Calculated properties

Task: estimate the B3LYP result for Sc2BN3 (space group P3m1).
Answer: calculated minimum direct band gap 3.550 eV

Task: estimate the CHGNet 0.3.0 (machine-learned potential) result for trigonal ordered Mg₀.₅Zn₀.₅O (space group #156) (+2% equibiaxial strain in (0001)).
Answer: volume per atom 12.4 A^3/atom